Calculated properties

At the ωB97M-V/SMD//B3LYP-D4 level, Ge(OH)3-OSiH3 + H2O (aqueous Ge–O cleavage, SiGe oxide cluster model) (model with 6 extra explicit waters, reacting associatively in pure water) (remark: this method missed its lab check; in ωB97M-V/SMD it lies below a neighboring minimum, so is no barrier from that side) shows a Gibbs energy of the first transition state relative to the separated reactants (Ge-O forms, 25 °C) of 23.3 kJ/mol and a Gibbs energy of the second transition state relative to the separated reactants (H transfer, 25 °C) of 32.0 kJ/mol. According to ωB97M-V/SMD//B3LYP-D4, Si(SiH3)3-Cl + HF2⁻ (Si-Cl cleavage in water, cluster model of halogen-etched Si) (plus 6 explicit H2O, etchant conc. 1 M, proceeding associatively) (remark: this method missed its lab check; no saddle was found, so a constrained structure stands in for it) has a Gibbs energy of the first transition state relative to the separated reactants (Si-F forms and H transfer, 25 °C) of 44.8 kJ/mol and a Gibbs energy of the second transition state relative to the separated reactants (Si-Cl breaks, 25 °C) of -3.9 kJ/mol. At the LC-ωPBE-D3(BJ)/SMD//B3LYP-D4 level, silicon–carbon bond rupture by HF together with a second HF in water for the Si(OH)F2–CH3 cluster representing a low-k organosilicate (1 M pre-complexed etchant, +3 explicit H2O, associative route) (remark: this method missed its lab check; a structure keeps a stray imaginary mode) shows a Gibbs energy of the first transition state relative to the separated reactants (2 Si-F bonds form and 3 H transfers, 25 °C) of 140.9 kJ/mol. According to r²SCAN-D4/SMD//B3LYP-D4, HF2⁻-mediated Si–N bond breaking in the SiF3-N(SiH3)2 cluster model of silicon nitride in water (plus 6 explicit H2O, etchant conc. 1 M, proceeding associatively) (remark: this method missed its lab check; no saddle was found, so a constrained structure stands in for it) has a Gibbs energy of the first transition state relative to the separated reactants (Si-F forms, 25 °C) of 39.2 kJ/mol. At the PBE0-D3(BJ)/SMD//B3LYP-D4 level, Si-H bond scission in Si(SiH3)2F-H by OH⁻ and N(CH3)4⁺ in aqueous solution (model of silicon) (1 M pre-complexed etchant, +3 explicit H2O, associative route) (remark: this method missed its lab check; no saddle was found, so a constrained structure stands in for it) shows a Gibbs energy of the first transition state relative to the separated reactants (Si-O forms and H transfer, 25 °C) of 23.1 kJ/mol. At the LC-ωPBE-D3(BJ)/SMD//B3LYP-D4 level, the splitting in aqueous solution, by the F⁻ anion with the NH4⁺ cation, of the Si–N bond in the Si(NH2)F2-NHSiH3 cluster used to model silicon nitride (1 M pre-complexed etchant, +3 explicit H2O, associative route) (remark: this method missed its lab check; the vibrations don't confirm a saddle) shows a Gibbs energy of the first transition state relative to the separated reactants (Si-F forms, 25 °C) of 29.7 kJ/mol. According to ωB97M-V/SMD//B3LYP-D4, HF-induced splitting of Al(OH)F(H2O)-OAl(OH)2(H2O) (Al2O3 model cluster) at its Al–O bond with H3O⁺ as co-reactant under aqueous conditions (3 additional explicit water molecules, 1 M preassociated etchant, incoming ligand binds to the metal first) (remark: this method missed its lab check; includes the metal's uptake of water; the metal may hold too few waters; forms with a further bridge, which can be much lower, were left out) has a Gibbs energy of the first transition state relative to the separated reactants (Al-F forms, 25 °C) of -61.1 kJ/mol, a Gibbs energy of the intermediate relative to the separated reactants (with the bond whole and a new group other than water on the metal, 25 °C) of -108.9 kJ/mol, a Gibbs energy of the second transition state relative to the separated reactants (Al-O breaks, 25 °C) of -71.6 kJ/mol and a Gibbs energy of the product complex relative to the separated reactants (25 °C) of -94.0 kJ/mol. According to ωB97M-V/SMD//B3LYP-D4, the aqueous cleavage of the Si-C bond of SiF3-C6H5 (a cluster model of a low-k film, as made or after a plasma) by OH⁻ (3 further explicit waters, etchant at 1 mol/L, associative path) (remark: this method missed its lab check; no saddle was found, so a constrained structure stands in for it) has a Gibbs energy of the first transition state relative to the separated reactants (Si-O forms and H transfer, 25 °C) of 31.9 kJ/mol. According to PBE0-D3(BJ)/SMD//B3LYP-D4, Si-N bond breaking by F⁻(aq) in SiCN modeled as a SiF3-N(CH3)SiH3 cluster (plus 3 explicit H2O, etchant conc. 1 M, proceeding associatively) (remark: this method missed its lab check; no saddle was found, so a constrained structure stands in for it; in ωB97M-V/SMD it lies below a neighboring minimum, so is no barrier from that side) has a Gibbs energy of the first transition state relative to the separated reactants (Si-F forms, 25 °C) of 35.3 kJ/mol. At the r²SCAN-D4/SMD//B3LYP-D4 level, the aqueous-phase oxidation of In(OH)2(H2O)-AsH2 (a model cluster for InAs) with Br2 at the In-As bond (1 M etchant, +3 explicit H2O, multi-step oxidation) (remark: this method missed its lab check; no saddle was found, so a constrained structure stands in for it; includes the metal's uptake of water; the metal may hold too few waters) shows a Gibbs energy of the first transition state relative to the separated reactants (As-Br forms and Br-Br breaks, 25 °C) of 1.9 kJ/mol. At the r²SCAN-D4/SMD//B3LYP-D4 level, the aqueous-phase oxidation of SiF3-SiH3 (a model cluster for silicon) by ClO⁻ at the Si-Si bond (1 M etchant, +3 explicit H2O, multi-step oxidation) (remark: this method missed its lab check; no saddle was found, so a constrained structure stands in for it) shows a Gibbs energy of the first transition state relative to the separated reactants (Si-O forms and H transfer, 25 °C) of 36.5 kJ/mol. According to r²SCAN-D4/SMD//B3LYP-D4, oxidation by aqueous peracetic acid (PAA) of the Ge–Ge bond in germanium modeled as a Ge(OH)F2–GeH3 cluster (1 M etchant, +3 explicit H2O, multi-step oxidation) (remark: this method missed its lab check; no saddle was found, so a constrained structure stands in for it) has a Gibbs energy of the first transition state relative to the separated reactants (Ge-O forms and Ge-Ge breaks, 25 °C) of 41.5 kJ/mol. According to LC-ωPBE-D3(BJ)/SMD//B3LYP-D4, the aqueous oxidation of the Si-C bond of Si(OH)2F-CH3 (a cluster model of a low-k organosilicate) by H2O2 (3 further explicit waters, etchant at 1 mol/L, multistep oxidation) (remark: this method missed its lab check; in ωB97M-V/SMD it lies below a neighboring minimum, so is no barrier from that side) has a Gibbs energy of the first transition state relative to the separated reactants (Si-O forms and H transfer, 25 °C) of 63.1 kJ/mol. According to LC-ωPBE-D3(BJ)/SMD//B3LYP-D4, the aqueous cleavage of the Si-O bond of SiF3-OSi(OH)3 (a cluster model of SiO2) by acid hydrolysis with H3O⁺ (6 further explicit waters, etchant at 1 mol/L, associative path) (remark: this method missed its lab check; no saddle was found, so a constrained structure stands in for it; probably too high, as the hydronium must stay beside the bond) has a Gibbs energy of the first transition state relative to the separated reactants (Si-O forms and H transfer, 25 °C) of 36.7 kJ/mol. At the ωB97M-V/SMD//B3LYP-D4 level, the aqueous oxidation of the Si-Ge bond of Si(OH)-Ge at a corner of a ten-atom cage cut from silicon and capped with H, as on a (111) face, with Si elsewhere (a cluster model of SiGe) by H2O2 (1 M etchant, +3 explicit H2O, multi-step oxidation) (remark: this method missed its lab check; in ωB97M-V/SMD it lies below a neighboring minimum, so is no barrier from that side) shows a Gibbs energy of the first transition state relative to the separated reactants (Si-O forms and H transfer, 25 °C) of 71.5 kJ/mol. According to ωB97M-V/SMD//B3LYP-D4, Si-Ge bond breaking by H2O, with assistance from H3PO4, in the water-solvated SiH(OH)2-GeH3 cluster model of SiGe (plus 3 explicit H2O, etchant conc. 1 M, proceeding associatively) (remark: this method missed its lab check; in ωB97M-V/SMD it lies below a neighboring minimum, so is no barrier from that side) has a Gibbs energy of the first transition state relative to the separated reactants (Si-O forms and H transfer, 25 °C) of 81.1 kJ/mol and a Gibbs energy of the third transition state relative to the separated reactants (H transfer, 25 °C) of 56.9 kJ/mol. According to ωB97M-V/SMD//B3LYP-D4, the Si–Br bond-breaking reaction in water between HF and the Si(SiH3)3–Br cluster model of halogen-etched Si (plus 4 explicit H2O, etchant conc. 1 M, proceeding associatively) (remark: this method missed its lab check; no saddle was found, so a constrained structure stands in for it; in ωB97M-V/SMD it lies below a neighboring minimum, so is no barrier from that side) has a Gibbs energy of the first transition state relative to the separated reactants (Si-F forms and H transfer, 25 °C) of 29.5 kJ/mol. According to ωB97M-V/C-PCM//B3LYP-D4, ClO⁻-driven aqueous oxidation of Si-H in the Si(OSiH3)2(SiH3)-H model cluster of native silicon oxide (1 M etchant, +3 explicit H2O, multi-step oxidation) (remark: this method missed its lab check; no saddle was found, so a constrained structure stands in for it; in ωB97M-V/SMD it lies below a neighboring minimum, so is no barrier from that side) has a Gibbs energy of the first transition state relative to the separated reactants (Si-O forms, 25 °C) of 26.4 kJ/mol. At the LC-ωPBE-D3(BJ)/SMD//B3LYP-D4 level, the aqueous cleavage of the Ta-O bond of TaO(OH)2-OTaO(OH)2 (a cluster model of Ta2O5) by HF (2 further explicit waters, etchant at 1 mol/L, a path on which the metal first binds the new group) (remark: this method missed its lab check; in ωB97M-V/SMD it lies below a neighboring minimum, so is no barrier from that side; includes the metal's uptake of water; the metal may hold too few waters; forms with a further bridge, which can be much lower, were left out) shows a Gibbs energy of the first transition state relative to the separated reactants (Ta-F forms and H transfer, 25 °C) of -39.0 kJ/mol. At the r²SCAN-D4/SMD//B3LYP-D4 level, F⁻-assisted aqueous H2O2 oxidation of Si-H in the Si(SiH3)2F-H model cluster of silicon (3 additional explicit water molecules, 1 M preassociated etchant, stepwise oxidation) (remark: this method missed its lab check; no saddle was found, so a constrained structure stands in for it) shows a Gibbs energy of the first transition state relative to the separated reactants (Si-O forms and H transfer, 25 °C) of 31.3 kJ/mol. At the ωB97M-V/SMD//B3LYP-D4 level, the aqueous cleavage of the Si-N bond of SiF3-NHSiH3 (a cluster model of silicon nitride) by OH⁻ (4 further explicit waters, etchant at 1 mol/L, associative path) (remark: this method missed its lab check; the vibrations don't confirm a saddle) shows a Gibbs energy of the first transition state relative to the separated reactants (Si-O forms and H transfer, 25 °C) of 24.6 kJ/mol. According to PBE0-D3(BJ)/SMD//B3LYP-D4, the reaction in which H2O2 oxidizes the Si-Si bond of the silicon model cluster Si(SiH3)F2-SiH3 in water (1 M etchant, +6 explicit H2O, multi-step oxidation) (remark: this method missed its lab check; in ωB97M-V/SMD it lies below a neighboring minimum, so is no barrier from that side) has a Gibbs energy of the first transition state relative to the separated reactants (Si-O forms and H transfer, 25 °C) of 28.1 kJ/mol. According to ωB97M-V/C-PCM//B3LYP-D4, the aqueous cleavage of the Si-Ge bond of Si(GeH3)(OH)2-GeH3 (a cluster model of SiGe) by HF with HCl (3 further explicit waters, etchant at 1 mol/L, its parts already together, associative path) (remark: this method missed its lab check) has a Gibbs energy of the first transition state relative to the separated reactants (Si-F forms and H transfer, 25 °C) of 52.6 kJ/mol, a Gibbs energy of the first intermediate relative to the separated reactants (adduct, 25 °C) of 18.3 kJ/mol, a Gibbs energy of the second intermediate relative to the separated reactants (adduct, 25 °C) of 66.2 kJ/mol, a Gibbs energy of the third transition state relative to the separated reactants (Si-Ge breaks, 25 °C) of 85.7 kJ/mol and a Gibbs energy of the third intermediate relative to the separated reactants (with the bond broken and a new group on the center, 25 °C) of 68.9 kJ/mol. At the DLPNO-CCSD(T)/CBS//B3LYP-D4 plus ωB97M-V/SMD solvation level, the reaction Si(SiH3)F2-SiH3 + OH⁻ (Si-Si cleavage, aqueous, Si cluster model) (plus 2 explicit H2O, etchant conc. 1 M, proceeding associatively) (remark: this method missed its lab check; no saddle was found, so a constrained structure stands in for it; in ωB97M-V/SMD it lies below a neighboring minimum, so is no barrier from that side) shows a Gibbs energy of the first transition state relative to the separated reactants (Si-O forms, 25 °C) of 36.3 kJ/mol. At the r²SCAN-D4/SMD//B3LYP-D4 level, Si–As bond cleavage in SiF3–AsH2 (cluster model of As-doped Si) by aqueous OH⁻ (plus 3 explicit H2O, etchant conc. 1 M, proceeding associatively) (remark: this method missed its lab check; no saddle was found, so a constrained structure stands in for it) shows a Gibbs energy of the first transition state relative to the separated reactants (Si-O forms and H transfer, 25 °C) of 39.0 kJ/mol. According to r²SCAN-D4/SMD//B3LYP-D4, the aqueous-phase oxidation of AlCl2(H2O)-PH2 (a model cluster for AlP) with Br2 at the Al-P bond (1 M etchant, +3 explicit H2O, multi-step oxidation) (remark: this method missed its lab check; no saddle was found, so a constrained structure stands in for it; includes the metal's uptake of water; the metal may hold too few waters) has a Gibbs energy of the first transition state relative to the separated reactants (P-Br forms and Br-Br breaks, 25 °C) of -3.8 kJ/mol. According to r²SCAN-D4/SMD//B3LYP-D4, the aqueous-phase cleavage of the SiH2-Si backbond by HF on an edge of the H-capped Si10 cage model of Si(100) (plus 3 explicit H2O, etchant conc. 1 M, proceeding associatively) (remark: this method missed its lab check; in ωB97M-V/SMD it lies below a neighboring minimum, so is no barrier from that side) has a Gibbs energy of the first transition state relative to the separated reactants (Si-F forms and 2 H transfers, 25 °C) of 69.7 kJ/mol and a Gibbs energy of the third transition state relative to the separated reactants (H transfer, 25 °C) of 88.9 kJ/mol. At the r²SCAN-D4/SMD//B3LYP-D4 level, HF-induced splitting of SiH2(GeH3)-GeH3 (SiGe model cluster) at its Si–Ge bond under aqueous conditions (cluster-continuum, 1 added explicit waters, etchant at 1 M, addition–elimination via an adduct) (remark: this method missed its lab check; no saddle was found, so a constrained structure stands in for it; in ωB97M-V/SMD it lies below a neighboring minimum, so is no barrier from that side) shows a Gibbs energy of the first transition state relative to the separated reactants (Si-F forms and H transfer, 25 °C) of 124.8 kJ/mol. According to LC-ωPBE-D3(BJ)/SMD//B3LYP-D4, HF-induced splitting of SiF3-OSiH3 (SiO2 model cluster) at its Si–O bond under aqueous conditions (plus 4 explicit H2O, etchant conc. 1 M, proceeding associatively) (remark: this method missed its lab check; no saddle was found, so a constrained structure stands in for it) has a Gibbs energy of the first transition state relative to the separated reactants (Si-F forms and H transfer, 25 °C) of 27.2 kJ/mol. At the PBE0-D3(BJ)/SMD//B3LYP-D4 level, Si-Si oxidation in SiHF2-SiH3 (Si cluster model) by aqueous H2O2 + HF (3 additional explicit water molecules, 1 M preassociated etchant, stepwise oxidation) (remark: this method missed its lab check; in ωB97M-V/SMD it lies below a neighboring minimum, so is no barrier from that side) shows a Gibbs energy of the first transition state relative to the separated reactants (Si-O forms and H transfer, 25 °C) of 33.3 kJ/mol. At the DLPNO-CCSD(T)/CBS//B3LYP-D4 plus ωB97M-V/SMD solvation level, the aqueous cleavage of the Si-Sn bond of SiH2(OH)-SnH3 (a cluster model of SiGeSn) by F⁻ (3 further explicit waters, etchant at 1 mol/L, associative path) (remark: this method missed its lab check; no saddle was found, so a constrained structure stands in for it) shows a Gibbs energy of the first transition state relative to the separated reactants (Si-F forms, 25 °C) of 41.8 kJ/mol. According to PBE0-D3(BJ)/SMD//B3LYP-D4, the hydrolysis of the Si–C bond of SiF3-CH3 (a low-k organosilicate cluster model) in aqueous solution (1 further explicit water, in pure water, associative path) (remark: this method missed its lab check; a structure keeps a stray imaginary mode) has a Gibbs energy of the first transition state relative to the separated reactants (Si-O forms, 25 °C) of 36.6 kJ/mol.